Calculations on the (111) face of Cu3Au-type TiPt₃ (film thickness 13.5 Å) with r2SCAN yield a DOS near E_F (about ±0.2 eV) of 0.373 states/eV per atom. Calculations on the (10-10) surface of L11 NiCu (R-3m) (4.2 Å film) with LDA yield a DOS near E_F (about ±0.2 eV) of 1.324 states/eV per atom. With r2SCAN, we obtain for the (111) face of Pd₃In (No. 221) (film thickness 6.8 Å) a DOS near E_F (about ±0.2 eV) of 0.707 states/eV per atom. With LDA, we obtain for the (001) face of manganese (Mn) (No. 225) (film thickness 7.0 Å) (remark: doubtful) a DOS near E_F (about ±0.2 eV) of 1.982 states/eV per atom. Calculations on the (0001) face of MoRu₃ (No. 194) (film thickness 10.7 Å) with PBEsol yield a DOS near E_F (about ±0.2 eV) of 0.905 states/eV per atom. With r2SCAN, we obtain for the (11-20) face of TiP-type hafnium phosphide (film thickness 7.3 Å) a DOS near E_F (about ±0.2 eV) of 0.516 states/eV per atom. With PBEsol, we obtain for the (110) face of FeCoNi₂ (No. 47) (film thickness 6.0 Å) a DOS near E_F (about ±0.2 eV) of 1.002 states/eV per atom, a spin polarisation near the Fermi level of -73.03 % and a largest on-site spin moment of 2.813 μB. Calculations on the (110) face of MoGeSi (No. 107) (film thickness 11.5 Å) with PW91 yield a DOS near E_F (about ±0.2 eV) of 0.536 states/eV per atom. Calculations on the (101) face of ThCr2Si2-type BaRh₂As₂ (No. 139) (film thickness 11.5 Å) with LDA yield a DOS near E_F (about ±0.2 eV) of 0.515 states/eV per atom. Calculations on the (001) face of MgPb (No. 51) (film thickness 5.3 Å) with PBE yield a DOS near E_F (about ±0.2 eV) of 0.499 states/eV per atom. With PBE, we obtain for the (100) face of Ti₂SiGe₃ (No. 5) (film thickness 4.3 Å) a DOS near E_F (about ±0.2 eV) of 0.785 states/eV per atom. With LDA, we obtain for a film with its surfaces parallel to the (100) planes of Zr₃Si₂ (thickness ~11 Å, As replacing the outermost Si atoms) a DOS near E_F (about ±0.2 eV) of 1.059 states/eV per atom. With PBE+D3(BJ), we obtain for the (11-20) face of Li₂Si (No. 166) (film thickness 8.6 Å) a DOS near E_F (about ±0.2 eV) of 0.183 states/eV per atom. With r2SCAN+D3(BJ)-ATM, we obtain for HfTaSe₄ (No. 10) a DOS near E_F (about ±0.2 eV) of 0.345 states/eV per atom. Calculations on the (11-20) face of HfTaC₂ (No. 166) (film thickness 9.6 Å) with PBEsol yield a DOS near E_F (about ±0.2 eV) of 0.366 states/eV per atom. Calculations on the (10-10) face of Hf₂TaC₃ (No. 164) (film thickness 11.1 Å) with PBEsol yield a DOS near E_F (about ±0.2 eV) of 0.342 states/eV per atom. With LDA, we obtain for the (11-20) face of ZrTaC₂ (No. 166) (film thickness 6.4 Å) a DOS near E_F (about ±0.2 eV) of 0.446 states/eV per atom. With LDA, we obtain for a sheet of BiMoN3 (P4mm) (1 layer) a DOS near E_F (about ±0.2 eV) of 0.093 states/eV per atom. Calculations on the (110) face of CoCuAl₂ (No. 123) (film thickness 12.2 Å) with LDA yield a DOS near E_F (about ±0.2 eV) of 0.583 states/eV per atom and a largest on-site spin moment of 0.008 μB. With RPBE, we obtain for Heusler MnNi₂Sb a DOS near E_F (about ±0.2 eV) of 0.606 states/eV per atom, an average band velocity magnitude at E_F of 4.005 10⁵ m/s, a spin polarisation near the Fermi level of -11.72 % and a largest on-site spin moment of 3.899 μB. Calculations on the (100) face of Ta₅MoC₆ (No. 12) (film thickness 9.4 Å) with r2SCAN yield a DOS near E_F (about ±0.2 eV) of 0.268 states/eV per atom. Calculations on the (10-10) surface of Sc2VN3 (P-3m1) (10.5 Å film) with PBE yield a DOS near E_F (about ±0.2 eV) of 0.398 states/eV per atom. Calculations on LiNiOS (R3m) with PBEsol yield a DOS near E_F (about ±0.2 eV) of 0.588 states/eV per atom and an average band velocity magnitude at E_F of 2.736 10⁵ m/s. With PBE, we obtain for the (11-20) face of lithium osmate (LiOsO₃) (No. 167) (film thickness 7.6 Å) a DOS near E_F (about ±0.2 eV) of 0.371 states/eV per atom.